Simulation summary

[HSE06@PBE] Y2CdZrO6 [P21/c], +3% [100] uniaxial strain, lateral dimensions fixed: calculated band gap = 3.23 eV
[r²SCAN] KIn2CP [P4mm], (110) plane strained biaxially by -1.5%: calculated band gap = 0.00 eV